Calculated properties

Task: estimate the PET-MAD-S 1.6 (machine-learned potential) result for rhombohedral AuCsF$_6$ (R$\bar{3}$).
Answer: energy of formation -1.7 eV/atom

Q: What does LDA give for Pb2SnHf3O9 (Cmmm)?
A: The energy of formation is -2.9 eV/atom.